crystal; symmetry; system; theory; remark; result
Ir(111) (clean surface); -; "F atom (bonded to Ta; 3.1 Å above the adsorbate-free surface's top heavy atom; one of 2 alike) of intact adsorbed TaF5, adsorption density 0.98 nm⁻²"; r²SCAN ΔSCF on r²SCAN+rVV10 geometries; not checked against measurements; "ΔEB(F 1s) + Φ(adsorbate-free surface), relative to the average over 5 F bonded to Ta in gaseous TaF5 -3.11 eV; initial-state part of the F 1s shift (relative to F bonded to Ta in gaseous TaF5, a mean over 5 such atoms, after adding the adsorbate-free surface's work function) -0.58 eV; final-state (screening) part of the F 1s shift (relative to F bonded to Ta in gaseous TaF5, a mean over 5 such atoms, after adding the adsorbate-free surface's work function) -2.53 eV"
amorphous HfO2 surface with OH at an areal density of 6.7 nm⁻²; -; F atom (bonded to Si, and to Hf of the surface) of intact adsorbed SiF2, adsorption density 0.84 nm⁻²; r²SCAN ΔSCF on r²SCAN+rVV10 geometries; "not checked against measurements; one small patch, and a learned potential made the glass"; "F 1s binding energy minus that of F bonded to Si in gaseous SiF2 -2.84 eV; initial-state component of the F 1s binding energy shift with respect to F bound to Si in gaseous SiF2 -1.19 eV; final-state relaxation contribution to the F 1s chemical shift from fluorine bonded to silicon in the free SiF2 molecule -1.65 eV"
NiSi(010) (clean surface, Pnma indexing, b = shortest axis); -; "F atom (in F2S; bonded to S; F-S 1.62 Å) of reacted SF4 (split into F2S (on Ni) and 2 × F (on Si)), adsorption density 0.89 nm⁻²"; RPBE ΔSCF on r²SCAN+rVV10 geometries; "not checked against measurements; the thin slab distorts; the surface is metastable, as it has a lower form; other products may be lower"; ΔEB(F 1s) + Φ(adsorbate-free surface), relative to the average over 4 F bonded to S in gaseous SF4 -4.00 eV
bare AlN(10-10); -; "F atom (bonded to C; F-C 1.36 Å; one of 3 alike) of intact adsorbed hexafluorobutadiene, coverage 1.08 per nm²"; r²SCAN ΔSCF on r²SCAN+rVV10 geometries; "not checked against measurements; at best metastable, as a reacted form is lower"; "F 1s binding energy shift with respect to the mean F bonded to C in the free C4F6 molecule (3 atoms) -2.85 eV; initial-state contribution to the F 1s XPS shift relative to F bonded to C in the isolated C4F6 molecule, averaged over 3 such atoms -1.37 eV; ΔEFS(F 1s) relative to the mean over 3 F atoms bonded to C in gaseous C4F6 -1.48 eV"
hydroxylated cubic bixbyite In2O3(111) (3.4 bridging OH/nm²); -; "F atom (in F5Mo; bonded to Mo, and to In of the surface) of reacted MoF6 (split into F5MoO (with O from the slab, on In) and F (on In)), adsorption density 0.56 nm⁻²"; PBEsol ΔSCF on r²SCAN+rVV10 geometries; "not checked against measurements; other products may be lower"; F 1s binding energy minus that of F bonded to Mo in gaseous MoF6 -3.95 eV
cubic Y2O3; #206; fluorine dopant on an oxygen site complexed with a silicon dopant on an yttrium site (F_O–Si_Y), charge +2, on the Y site with 6 O at 2.25 to 2.33 Å, atom: F with 3 Y at 2.25 to 2.30 Å and 3 O at 2.75 to 2.81 Å, part of the defect; HSE06 ΔSCF on r²SCAN geometries; such values missed their lab check, which had only other elements; F 1s binding energy minus that of fluorine substituting for oxygen in charge state +1 -0.26 eV
Cu(111) (clean surface); -; "F atom (bonded to 3 Cu of the surface; one of 3 alike) of reacted BrF3 (split into Br (on Cu) and 3 × F (on Cu)), adsorption density 1.14 nm⁻²"; RPBE ΔSCF on r²SCAN+rVV10 geometries; "not checked against measurements; other products may be lower"; ΔEB(F 1s) + Φ(adsorbate-free surface), relative to the average over 3 F bonded to Br in gaseous BrF3 -4.75 eV
monoclinic ZrO2; #14; gallium dopant on a zirconium site complexed with interstitial fluorine (Ga_Zr–F_i), charge -2, on the O site with 3 Zr at 2.05 to 2.16 Å, atom: F with 3 Zr at 2.17 to 2.46 Å, 7 O at 2.38 to 2.80 Å and 1 Ga at 2.69 Å, part of the defect; PBEsol ΔSCF on r²SCAN geometries; such values missed their lab check, which had only other elements; F 1s binding energy minus that of fluorine substituting for oxygen in charge state +1 -1.75 eV
bare cubic TaN(100), distorted; -; "F atom (bonded to C; F-C 1.35 Å; one of 2 alike) of intact adsorbed hexafluorobutadiene, coverage 0.65 per nm²"; PBEsol ΔSCF on r²SCAN+rVV10 geometries; "not checked against measurements; the thin slab distorts; the surface is metastable, as it has a lower form; the slab is probably too thin, so it may be 0.4 eV off; at best metastable, as a reacted form is lower"; ΔEB(F 1s) + Φ(adsorbate-free surface), relative to gaseous C4F6 F bonded to C at 1.35 Å -3.04 eV
4H-SiC(0001), with one H on each top Si atom; -; "F atom (bonded to Si of the surface; one of 2 alike) of reacted ClF3 (split into ClF (with no bond to the surface) and 2 × F (on Si)), coverage 1.02 per nm²"; PBEsol ΔSCF on r²SCAN+rVV10 geometries; "not checked against measurements; other products may be lower"; F 1s binding energy shift with respect to the mean F bonded to Cl in the free ClF3 molecule (3 atoms) -2.46 eV
GaN(10-10) (clean surface); -; F atom (bonded to Ga of the surface) of the adsorbed product of the step WF6 → WF5* + F*, adsorption density 1.01 nm⁻²; HSE06 ΔSCF on r²SCAN+rVV10 geometries; "not checked against measurements; the product may have lower forms"; F 1s binding energy minus that of F bonded to W in gaseous WF6 -4.76 eV
TiN(100) (clean surface); -; "F atom (bonded to Ti of the surface; one of 2 alike) of the adsorbed product of the step WF5* → WF4* + F* (earlier: WF6 dissociates at its bond to F), adsorption density 0.86 nm⁻²"; PBEsol ΔSCF on r²SCAN+rVV10 geometries; "not checked against measurements; the product may have lower forms"; ΔBE(F 1s) vs. F bonded to W in WF6(g) (adsorbate-free surface work function Φ added) -6.51 eV